{"formula": "K4Ag3AuZr2S8", "sg": "C2", "xc": "r²SCAN", "electron effective mass [m0]": 0.40}
{"formula": "CdI2-type SiS2", "sg": "P-3m1", "measured": "SiS2 (Ibam): formation enthalpy -250.6 kJ/mol (298 K)", "xc": "PET-MAD-S 1.6 (machine-learned potential)", "remark": "doubtful: it includes the strain energy of another functional's geometry", "formation energy per atom [eV atom⁻¹]": -0.6}
{"formula": "tetragonal Cs2InH4F", "sg": "P4/mmm, no. 123", "xc": "HSE06", "formation energy per atom [eV atom⁻¹]": -0.6}
{"formula": "tetragonal TiMnFe2Ir2Al2", "sg": "I-4, no. 82", "xc": "rMS-RPBEl", "remark": "doubtful: it includes the strain energy of another functional's geometry", "formation energy per atom [eV atom⁻¹]": -0.6}